Calculated properties

Q: What does r²SCAN+rVV10 give for NbKO₂ (space group P2₁/m)?
A: The average volume per atom is 12.8 Å³/atom.